[r2SCAN+D3(BJ)-ATM] orthorhombic MoWS3Se in Pmc2_1: energy of formation = -0.94 eV/atom